{"formula": "Ba1 F16 Ni4 Sr3", "sg": "No. 8", "xc": "DFT (r2SCAN)", "net magnetic moment μ [μB per atom]": 0.0}
{"formula": "Cr1 F7 Sn1 Tl1", "sg": "No. 63", "xc": "DFT (r2SCAN)", "net magnetic moment μ [μB per atom]": 0.0}